First-principles data

Calculations on a neutral vacant Hg site (Va_Hg) in Cs2K2HgAs2 (R-3m, #166) (28-atom host supercell) with DFT (r2SCAN) yield an average outward movement of the atoms coordinating the defect site of -1.159 Å and a displacement d_max of the most displaced host atom of 1.159 Å.
With HISS, we obtain for Se-site Si (Si_Se) in zinc blende beryllium selenide (1 in every 27 substituted) a theoretical largest gap near E_F of 1.648 eV, a theoretical energy gap between occupied and unoccupied states of 0.000 eV, a net magnetic moment of the simulation cell (spin only) of 2 μ_B and a largest atomic spin magnetic moment of 0.536 μ_B. In the lab, undoped BeSe (adamantine, F-43m) shows a band gap of 4.3 eV (300 K).
With hybrid DFT (HSE06), we obtain for a neutral C-on-Si antisite (site 5 of 12) in Si6C (R3m) (42-atom cell, Si-rich) (remark: doubtful: it includes the strain energy of another functional's geometry) a formation energy E_f of -1.64 eV.
With r2SCAN+D3(BJ)-ATM+SOC, we obtain for a free-standing 2D crystal of Ag2RhCl6 (R-3, #148) (2-layer) a work function Φ of 6.99 eV.
Calculations on Ni-site Mn (Mn_Ni) in Sc3Ru2Ni (P4/mmm, #123) (1 in every 4 substituted) with hybrid DFT (HSE06) (remark: doubtful: it includes the strain energy of another functional's geometry) yield a ΔE_sub of 1.03 eV.
With DFT (r2SCAN), we obtain for a neutral B interstitial (B_i) in Nb2FeB2 (P4/mbm, #127) (30-atom cell, μ_i = μ_i(pure element)) (remark: doubtful: it includes the strain energy of another functional's geometry) a formation energy E_f of 1.36 eV.
Calculations on the (11-20) surface of CdBiSb (P3m1) (10.6 Å film) with DFT (r2SCAN) (remark: doubtful: it includes the strain energy of another functional's geometry) yield an E_surf of 0.32 J/m2.
Calculations on Ti-site Mo (Mo_Ti) (site 1 of 2) in Ti4SnC2Se (P-6m2, #187) (1 in every 16 substituted) with r2SCAN+D3(BJ)-ATM+SOC (remark: doubtful: it includes the strain energy of another functional's geometry) yield a ΔE_sub of 2.00 eV.
Calculations on a neutral vacant S site (Va_S) (site 4 of 4) in TaWV2S8 (P-6m2, #187) (36-atom host supercell) with PBEsol+DMFT yield a largest paramagnetic-state d-shell local moment at long times of 0.573 μ_B and a largest equal-time local magnetic moment of any d shell of 1.841 μ_B.
Calculations on Cu-site Ag (Ag_Cu) in YbCuSb (P63/mmc, #194) (1 in every 8 substituted) with DFT-PBEsol (remark: doubtful: the average over energy may be far from the value at the Fermi level itself, and can even change the other way) yield a DOS near E_F (about ±0.4 eV) of 3.941 states/eV per atom.
Calculations on C-site F (F_C) (site 2 of 2) in Ta4AlC3 MAX phase (16.7% F substitution) with OFR2 yield a DOS near E_F (about ±0.4 eV) of 0.422 states/eV per atom.
With DFT (r2SCAN), we obtain for the (010) facet of ordered Sn0.4Ge0.6Se0.8Te0.2 (Cm, #8) (6.1 Å slab) an E_surf of 0.32 J/m2.
With DFT-PBEsol, we obtain for Co-site Rh (Rh_Co) in inverse Heusler Fe2CoGe (1 in every 8 substituted) a DOS near E_F (about ±0.4 eV) of 0.632 states/eV per atom, a DOS spin polarization near E_F of -5.56 %, a net magnetic moment of the simulation cell (spin only) of 40.23 μ_B and a largest atomic spin magnetic moment of 2.686 μ_B.
With HISS, we obtain for LaPt6Ga4 (P-6m2, #187) a DOS near E_F (about ±0.4 eV) of 0.331 states/eV per atom.
With hybrid DFT (HSE06), we obtain for a neutral N interstitial in In3GaAl3N7 (Cm) (42-atom cell) a displacement d_max of the most displaced host atom of 0.732 Å.
Calculations on Hf-site Bi (Bi_Hf) (3-fold site) in Sc2Hf3N4 (P-3m1, #164) (1 in every 12 substituted) with DFT (LDA) yield a DOS near E_F (about ±0.4 eV) of 0.290 states/eV per atom.
With BEEF-vdW, we obtain for ordered Pb3SnTe2.5S1.5 (Cm, #8) (remark: doubtful: it includes the strain energy of another functional's geometry) a mixing energy relative to Pb3SnS4 and Pb3SnTe4 in the R-3m structure of 34.88 meV per atom.
Calculations on the (001) surface of Nb6Mo5Pt (Immm) (6.8 Å film) with DFT (r2SCAN) yield an average distance from each atom to its closest neighbor of 2.729 Å, a separation of the film's two opposite outermost atomic planes of 4.490 Å and a min. internuclear distance of 2.703 Å.
With DFT (LDA), we obtain for the (010) facet of Ba3NF3 (P21/m, #11) (10.0 Å slab) a VBM depth below vacuum of 1.67 eV.
With MACE-MPA-0 (machine-learned potential), we obtain for Au-site Ag (Ag_Au) in Ti4AuC2As (P-6m2, #187) (1 in every 4 substituted) a ΔE_sub of 0.67 eV.
With vdW-DF2, we obtain for C-site S (S_C) (site 1 of 4) in ordered Hf2.5Zr0.5C2N (P3m1, #156) (1 in every 16 substituted) (remark: doubtful: it includes the strain energy of another functional's geometry) a ΔE_sub of 1.41 eV.
With DFT-PBEsol, we obtain for ordered Fe3Ga2Si2.5Ge1.5 (Amm2, #38) a theoretical electronic band gap of 0.00 eV.
With DFT-PBEsol, we obtain for Ti3Mo2Co (P4/mmm, #123) a volume per atom of 14.4 Å³ per atom.
With DFT-PBEsol, we obtain for the (11-20) facet of MgYPd4Sn2 (R-3m, #166) (6.9 Å slab) an E_surf of 1.11 J/m2.
Calculations on Zr3RuRh2 (P-3m1, #164) with r2SCAN+D3(BJ)+SOC yield a DOS near E_F (about ±0.4 eV) of 0.839 states/eV per atom.
With SevenNet-0 (machine-learned potential), we obtain for the (010) facet of Ag2PdO2 (Immm, #71) (6.7 Å slab) an E_surf of 0.55 J/m2.
With DFT (r2SCAN), we obtain for Li5Cu (Amm2, #38) a mass density of 1.622 g/cm³, an average distance from each atom to its closest neighbor of 2.715 Å, a lattice parameter along the a axis of 4.663 Å, a lattice parameter b of 2.802 Å, a lattice parameter c of 15.40 Å and an average distance d_avg from Li to the 12 nearest atoms of 2.900 Å.
With hybrid DFT (HSE06), we obtain for the (10-10) surface of Y2Ir3Ga (P63/mmc) (4.7 Å film) (remark: doubtful: it includes the strain energy of another functional's geometry) an E_surf of 1.91 J/m2.
With hybrid DFT (HSE06), we obtain for the (010) facet of Ba2CaAg2S4 (C2/m, #12) (6.1 Å slab) an average distance from each atom to its closest neighbor of 2.577 Å, a separation of the film's two opposite outermost atomic planes of 5.027 Å and a min. internuclear distance of 2.326 Å.
Calculations on RbAu2PSe4 (I222) with hybrid DFT (HSE06) yield a volume per atom of 30.9 Å³ per atom.
With PET-OMat-S+D3(BJ) (machine-learned potential), we obtain for Al2CS (I-42d, #122) an E_form of -0.63 eV atom⁻¹.
With MVS, we obtain for Lu5Si3 (P63/mcm, #193) a DOS near E_F (about ±0.4 eV) of 0.401 states/eV per atom.